Simulation summary

r2SCAN with HSE06 band edges gives the point defect Va_O in monoclinic BaGa₂Si₂O₈ (C2/c) (Wyck. 8f, x/a = 0.25, y/b = 0.12, z/c = 0.0) (remark: further charges may be stable) a (+2/0) level relative to the valence band maximum of 2.99 eV and a (+2/0) level's depth below the conduction band minimum of 3.01 eV. HSE gives interstitial H in BaGaSnH (P3m1) (remark: further charges may be stable) a (+1/−1) level relative to the valence band maximum of 0.72 eV and a (+1/−1) level's depth below the conduction band minimum of 0.10 eV. HSE predicts that the point defect Va_Bi in α-NaFeO2-type potassium bismuth disulfide (remark: further charges may be stable) has a (+3/+1) level relative to the valence band maximum of 0.79 eV. HSE gives the point defect Coᵢ in melt-quenched amorphous Ti₃₃.₃₃O₆₆.₆₇ (mean value for the sites sampled) (remark: this method failed its lab check; a learned potential made the glass; the carrier often lies away from the defect) a (+4/+3) level relative to the valence band maximum of 1.70 eV, a (+4/+3) level's depth below the conduction band minimum of 2.54 eV, a (+4/+2) level relative to the valence band maximum of 1.55 eV and a (+4/+2) level's depth below the conduction band minimum of 2.69 eV. DD-RSH-CAM predicts that the point defect Va_As in tetragonal ordered AlSb₀.₅As₀.₅ (I4̄2d) (remark: further charges may be stable) has a (+1/−1) level relative to the valence band maximum of 0.83 eV and a (+1/−1) level's depth below the conduction band minimum of 1.07 eV. r2SCAN with HSE06 band edges predicts that the point defect Cl_O in cubic Ba₄Sb₆O₁₉ (I23) (2a site at (0, 0, 0)) (remark: further charges may be stable) has a (+1/0) level relative to the valence band maximum of 2.73 eV. HSE predicts that the point defect Gaᵢ in monoclinic MgGa₄O₇ (C2/c) has a (+3/+1) level relative to the valence band maximum of 3.35 eV and a (+3/+1) level's depth below the conduction band minimum of 1.16 eV. HSE predicts that Ge on Ga's site in wurtzite GaN (P63mc) (remark: further charges may be stable) has a (+1/0) level relative to the valence band maximum of 3.17 eV. When GaN (P63mc) is measured, the defect level below the conduction band is 30 meV (for Ge, donor, Ga site, optical studies). HSE gives the point defect Cuᵢ in triclinic Y₃CuO₆ (P1̄) (remark: further charges may be stable) a (+2/+1) level relative to the valence band maximum of 0.79 eV and a (+2/+1) level's depth below the conduction band minimum of 1.46 eV. HSE gives the point defect Zr_In in tetragonal ZnIn₂SnP₄ (I4̄2m) (remark: further charges may be stable) a (+1/0) level relative to the valence band maximum of 1.13 eV and a (+1/0) level's depth below the conduction band minimum of 0.33 eV. r2SCAN with HSE06 band edges predicts that the point defect Mo_As in monoclinic CaMg(AsO₄)F (C2/c) has a (0/−1) level relative to the valence band maximum of 5.59 eV and a (0/−1) level's depth below the conduction band minimum of 0.73 eV. r2SCAN with HSE06 band edges predicts that Mn on Bi's site in Ba2Bi2O7 (Imma) (site 4b at 0 0 0.5) (remark: further charges may be stable) has a (+2/+1) level relative to the valence band maximum of 0.62 eV and a (+2/+1) level's depth below the conduction band minimum of 0.81 eV. DD-RSH-CAM predicts that the point defect Va_Si in orthorhombic dicalcium silicide (remark: further charges may be stable) has a (+2/+1) level relative to the valence band maximum of 0.48 eV and a (+2/+1) level's depth below the conduction band minimum of 0.20 eV. DD-RSH-CAM predicts that the point defect Va_Zn in monoclinic Sr₂ZnSbP (P2₁/m) (remark: further charges may be stable) has a (+2/0) level relative to the valence band maximum of 0.15 eV, a (+2/0) level's depth below the conduction band minimum of 0.98 eV, a (0/−2) level relative to the valence band maximum of 0.54 eV and a (0/−2) level's depth below the conduction band minimum of 0.59 eV. HSE predicts that the point defect C_N in antiperovskite Ca₃BiN (Pm3̄m) has a (0/−1) level relative to the valence band maximum of 0.52 eV and a (0/−1) level's depth below the conduction band minimum of 0.53 eV. r2SCAN with HSE06 band edges predicts that Eu substituting for Sc in ScGa7N8 (Cm) has a (+1/0) level relative to the valence band maximum of 0.41 eV and a (0/−1) level's depth below the conduction band minimum of 0.37 eV.